r²SCAN+rVV10 run on GeSe in non-crystalline form, reaction Ge-Ge + HCl → Ge-Cl + H-Ge of one molecule with one Ge-Ge bond, at one 2.52 Å bond picked as typical, with the attacked Ge bonded to 4 Ge, and the leaving Ge to 2 Se and 2 Ge at angles of 85°, 114° and 120° to the bond, with the molecule beside it, before it reacts (remark: a learned potential made the glass) finished: Bader charge of the attacked Ge = 0.08 e, Bader charge of the leaving Ge = 0.55 e, Bader charge of the molecule's Cl = -0.42 e, Bader charge of the transferred H = 0.33 e
r²SCAN+rVV10 run on GeSe₂ in non-crystalline form, reaction Ge-Se + NH3 → Ge-NH2 + H-Se of one molecule with one Ge-Se bond, at one 2.4 Å bond picked for a low product, with the attacked Ge bonded to 4 Se, and the leaving Se to 1 Se and 1 Ge at an angle of 108° to the bond, with the molecule beside it, before it reacts (remark: a learned potential made the glass) finished: Bader charge of the attacked Ge = 1.09 e, Bader charge of the leaving Se = -0.18 e, Bader charge of the molecule's N = -1.27 e, Bader charge of the transferred H = 0.45 e
r²SCAN+rVV10 run on GeS₂ in non-crystalline form, reaction Ge-S + H2 → Ge-H + H-S of one molecule with one Ge-S bond, initial adsorbate-free structure, one representative bond, r = 2.22 Å, attacked atom Ge (neighbors S ×4), leaving atom S (neighbors Ge ×2, bond angle 106°) (remark: a learned potential made the glass) finished: Bader charge of the attacked Ge = 1.41 e, Bader charge of the leaving S = -0.70 e